DFT results

Q: What does WC give for MgSnO2 (space group P4mm, tetragonal) (4 GPa)?
A: The computed smallest direct gap is 1.576 eV.